Calculated properties

According to r2SCAN meta-GGA, BiSb2Te3 (space group P-3m1) has a ρ of 6.70 g/cm³, a formation energy with respect to competing phases of 58 meV atom⁻¹, an atomisation energy per atom of 2.47 eV per atom and an electronic density of states at the Fermi level N(EF) of 0.02 per eV per atom.
According to r2SCAN meta-GGA, Ba2O8P2Zn (space group P-3m1) has a ρ of 4.31 g/cm³, a formation energy with respect to competing phases of 112 meV atom⁻¹ and an atomisation energy per atom of 5.41 eV per atom.
At the r²SCAN+rVV10 level, Sr2AlNbO6 (space group Fm-3m) shows a theoretical energy gap of 3.48 eV.
According to r2SCAN meta-GGA, B16Sc7Zr (space group P6/mmm) has a ρ of 3.97 g/cm³, a formation energy with respect to competing phases of 2 meV atom⁻¹, an atomisation energy per atom of 6.45 eV per atom and an electronic density of states at the Fermi level N(EF) of 0.27 per eV per atom.
At the HSE06 hybrid DFT level, CaO6SnTi2 (space group Pmc2_1) shows a theoretical Eg^dir of 2.80 eV, a theoretical band gap with SOC of 2.61 eV, a ρ of 4.89 g/cm³ and a formation energy with respect to competing phases of 88 meV atom⁻¹.
At the derived from HSE06, and from the study of self-trapping (r²SCAN, with the carrier's self-interaction removed), with any spin-orbit correction level, GeO8Zr3 (space group I-42m) shows a theoretical conduction band minimum relative to the small hole polaron level, with any spin-orbit correction to Eg of 4.36 eV.
At the r2SCAN meta-GGA level, Sc5Te3 (space group Pnma) shows a ΔHf of -0.98 eV per atom.
According to derived from HSE06, and from the study of doping limits (r²SCAN, against HSE06's band edges), CaLu2Se4 (space group Pnma) has a doping-limit window width of 2.19 eV.
At the r²SCAN+rVV10 level, AlBr8Ta (space group Cmcm) shows a volume per atom of 31.8 Å³/atom.
According to r2SCAN meta-GGA, the (311) surface plane of Nd2O4Pt (space group Cmce) (remark: 4f levels left out) has an ionization energy of 4.64 eV.
At the HSE06 hybrid DFT level, Ag2CdSe2SiTe2 (space group C2) shows a theoretical Eg^dir of 1.57 eV and a theoretical band gap with SOC of 1.41 eV.
At the r²SCAN+rVV10 level, the (100) surface plane of B2Ru5Ta3 (space group P4/mbm) shows an E_surf of 3.50 J/m^2.
At the r2SCAN meta-GGA level, the (10-10) surface plane of GeTa2V3 (space group P6_3/mmc) (remark: on (10−10), next to Ta and V) shows an EFS(H2 dissociation, adjacent fragments, r²SCAN) of -1.45 eV.
At the r2SCAN meta-GGA level, the (001) surface plane of AsGa3Te3 (space group Cm) (remark: on the second side of (001), next to Ga and Te) shows an Ea(H2(g) dissociative adsorption, r2SCAN) of 0.554 eV, an EFS(H2 dissociation, adjacent fragments, r²SCAN) of -0.24 eV and a TS energy for H2 bond scission calculated with the r2SCAN meta-GGA of 0.55 eV.
According to r2SCAN meta-GGA, BiTe2Tl (space group R-3m) has a bulk modulus K of 32 GPa.
At the r²SCAN+rVV10 level, Sb14Te13Se8 (space group R-3) shows a formation energy E_f of the most favorable swap defect between two different elements of 0.98 eV.
At the r²SCAN+U ΔSCF, scaled to measurement level, F6GaGd (space group R-3) shows a predicted lowest Ce³⁺ 4f → 5d excitation energy of 4.48 eV.
According to r²SCAN+rVV10, B2GeO6Pb (space group R-3) has a volume per atom of 10.9 Å³/atom.
According to a search for surface states (r²SCAN+rVV10), AgInMg2S4 (space group Cm) (remark: may differ on a face or cut of like energy) has a theoretical band gap narrowing due to unoccupied surface states of 0.00 eV, a theoretical energy by which filled surface states extend into the bandgap of 0.00 eV and a theoretical total in-gap energy width of surface states of 0.00 eV.
At the DFT (PBEsol) level, a neutral Pt vacancy in ScPt8 (space group I4/mmm) shows a net moment change per monovacancy (ΔM_vac) of 0.00 Bohr magnetons.
According to r2SCAN meta-GGA, Pt2SiU (space group Cmcm) has a volume per atom of 17.8 Å³/atom.
At the DD-RSH-CAM, as a correction to r²SCAN+rVV10 level, the (011) surface plane of Ca2INaO6 (space group P2_1/c) shows a DD-RSH-CAM ionization potential of 7.37 eV and an electron affinity χ calculated with DD-RSH-CAM of 0.13 eV.
At the r2SCAN meta-GGA level, the (110) surface plane of AgCu4Nd (space group F-43m) shows an E_vac − EF of 3.71 eV.
At the r2SCAN meta-GGA level, the (215) surface plane of Ag4CuLa5 (space group P4/mmm) shows an E_vac − EF of 2.85 eV.